DFT results

Within RPBE//PBE0-D3(BJ), the gas-phase reaction Al(C2H5)2I → Al(C2H5) + CH3CH2I (remark: not checked against measurements) is found to have a reaction enthalpy at 298 K of 266.8 kJ/mol.
The reaction O-H* + RuCp2 → O-Ru(C5H5)* + CpH (RuCp2 = bis(cyclopentadienyl)ruthenium) on amorphous Ta2O5 with 4.7 OH/nm² (surface cell area 1.27 nm²) was studied in rev-vdW-DF2//r2SCAN+rVV10 (remark: not checked against measurements; one patch of a glass that a learned potential made; the slab has a lower form), where its reaction energy (from the separated reactants to the adsorbed products) equals -0.06 eV, its reaction energy (from the separated reactants to the separated products) equals 1.29 eV and its desorption energy of the gaseous product equals 1.35 eV.
A Cu atom occupying a Si lattice site (Cu_Si) in sinoite (disilicon dinitride oxide) (lowest-energy structure taken separately for each charge) was studied in DD-r2SCAN (remark: the supercell may bias an open shell's anisotropy; not checked against measurements), where its slope of the formation energy with tensile biaxial strain in the (001) plane (charge -2, Fermi level at the valence band top) equals -244 meV/% and its slope of the formation energy with tensile strain under uniaxial stress along [100] (charge -2, Fermi level at the valence band top) equals -124 meV/%.
Within hybrid DFT (HSE06), a Ta atom occupying a Ga lattice site (Ta_Ga) in zincblende gallium phosphide (remark: a charge may not be stable) is found to have a highest stable charge of 2 e.
gaseous W(C6H6)(CO)2 (name: (benzene)dicarbonyltungsten) was studied in ωB97X-D3(BJ), where its shortest W-C distance (center to ligand) equals 1.995 Å, its longest W-C distance (center to ligand) equals 2.301 Å, its C-W-C angle equals 90 degrees and its C-W-C6H6 angle equals 125 degrees.
Within RPBE//rev-vdW-DF2, Ti(CH3CH(CH3)O)(NH)(ads) on TiN(100) (N/Ti termination) (remark: the same calculation in rev-vdW-DF2 missed its lab check) is found to have a formation energy (against Ti(s), CH4(g), H2O(g), NH3(g) and H2(g)) of 1.73 eV.
Within rev-vdW-DF2//r2SCAN+rVV10, the reaction Si-H* + Si2Cl6 → Si-Si(SiCl3)Cl2* + HCl (ligand exchange on a hydrogen-ended surface; SiCl3 = trichlorosilyl) on 4H-SiC(0001), with one H on each top Si atom (cell area 0.98 nm²) (remark: not checked against measurements; on the hexagonally stacked one of this polytype's two terraces) is found to have an activation barrier (from the adsorbed state) of 3.25 eV, a transition-state energy (relative to the separated reactants) of 2.85 eV, a reverse barrier (from the adsorbed products) of 2.05 eV and an overall barrier (largest rise from any state to a later one, desorption included) of 3.25 eV.
The etch step HBr(g) → Br (on 1 In) + H (on 1 P) (HBr splitting its H-Br bond, starting over In and P) on adsorbate-free InP(110) (1.47 nm² supercell) was studied in HSE06-D3(BJ)//r2SCAN+rVV10 (remark: not checked against measurements), where its adsorption energy before reaction (negative if bound) equals -0.49 eV, its reaction energy (from the separated reactants to the product) equals -1.66 eV and its energy of the same dissociation (from the separated reactants to its lowest product found, which may be bonded otherwise than in the equation) equals -1.82 eV.